Simulation summary

compound; symmetry; functional; elastic shear modulus [GPa]; tensile modulus [GPa]; Poisson's ratio σ; ρ [g cm⁻³]; bulk modulus [GPa]; elastic anisotropy index Aᵁ
monoclinic Ag3 F7 Mn1; Cm, No. 8; r²SCAN+U; 13.3; 37.1; 0.39; 5.58; 55.2; 0.82
ZrBi; P213; r2SCAN meta-GGA; 48.8; 125; 0.28; 10.2; 97.2; 0.28
LaRuO4F; C2/m; r2SCAN meta-GGA; 13.2; 36.5; 0.38; 4.23; 47.4; 7.8
monoclinic Cu1 O6 Sr2 Ta1; C2/m, No. 12; r2SCAN meta-GGA; 54.2; 141; 0.30; 6.72; 93.2; 2.3
orthorhombic Au2 O7 Te2; Pba2, No. 32; r²SCAN+rVV10; 20.1; 52.3; 0.30; 7.80; 35.5; 3.9
cubic Au1 Ca2 Pd1; Fm3̄m, No. 225; r2SCAN meta-GGA; 23.8; 62.7; 0.32; 7.06; 56.7; 0.05
CaSn(H2PO2)6; R-3; r²SCAN+rVV10; 10.3; 25.6; 0.25; 2.39; 16.4; 1.3
orthorhombic Ge1 Pt1 U1; Imm2, No. 44; r2SCAN meta-GGA; 51.8; 136; 0.31; 14; 116; 0.19